Simulation summary

Compound  Space group  System  Functional  Median free path ℓ of the phonons that carry heat [nm]  Median group velocity of heat-carrying phonons [km/s]  Median lifetime of the phonons responsible for heat conduction [ps]
Eu$_2$GeOsO$_8$  C2, No. 5  calculated at 600 K  DFT (r2SCAN)  12  2.5  4.1
YWB4  Pbam  at 600 K  DFT (r2SCAN)  82  4.3  19
CuInGa$_4$Te$_8$  P$\bar{4}$2m, No. 111  calculated at 300 K  r2SCAN+rVV10  64  1.6  38
BaAsSe$_3$  P2$_1$/c, No. 14  calculated at 600 K  r2SCAN+rVV10  13  1.5  7.0
Rb$_2$Hf$_3$OF$_{12}$  R$\bar{3}$m, No. 166  calculated at 600 K  DFT (r2SCAN)  5.4  2.0  2.6
YAcO2Se  P4mm  at 300 K  DFT (r2SCAN)  99  2.4  36
YMoN3  Pmc21  at 300 K  DFT (r2SCAN)  26  3.4  7.5
BaSrFe$_4$O$_8$  P$\bar{3}$1m, No. 162  calculated at 300 K  r2SCAN+U  2.7  2.1  1.4
sodium strontium orthoborate  P2$_1$/c, No. 14  calculated at 300 K  DFT (r2SCAN)  6.8  2.8  2.4
Y$_4$GeO$_8$  Pnma, No. 62  calculated at 600 K  DFT (r2SCAN)  4.9  2.6  1.9
Sr2AgCuO4  P4/mmm  at 300 K  DFT (r2SCAN)  10  2.8  4.2
CsMgCl3  P63/mmc  at 300 K  r2SCAN+rVV10  6.3  2.5  2.0
BaGeTeO$_6$  P$\bar{3}$1c, No. 163  calculated at 600 K  DFT (r2SCAN)  11  2.7  5.1
NiTi$_4$(PO$_4$)$_6$  R$\bar{3}$, No. 148  calculated at 600 K  r2SCAN+U  8.6  3.5  1.5
CuAlTiS4  Imma  at 300 K  DFT (r2SCAN)  87  3.5  20
iodine pentoxide  P2$_1$/c, No. 14  calculated at 300 K  r2SCAN+rVV10  6.0  1.7  3.9
MgCoGe2O6  P-1  at 600 K  r2SCAN+U  31  3.6  7.4
Al$_2$GeO$_4$F$_2$  Pnma, No. 62  calculated at 300 K  DFT (r2SCAN)  90  4.4  19
ordered Hg$_{0.5}$Cd$_{0.5}$Te  R3m, No. 160  calculated at 300 K  r2SCAN+rVV10  15  1.3  12
wurtzite gallium arsenide  P6$_3$mc, No. 186  calculated at 600 K  DFT (r2SCAN)  63  2.6  21
half-Heusler ScAuSn  -  calculated at 600 K  DFT (r2SCAN)  56  2.1  24
CoFeGe2O6  #15  absolute temperature 600 K  r2SCAN+U  22  3.2  5.9
NaLiSe  Pnma, No. 62  calculated at 300 K  DFT (r2SCAN)  13  2.1  6.9
Ca2Bi2Se5  P-3m1  at 600 K  r2SCAN+rVV10  11  1.6  6.3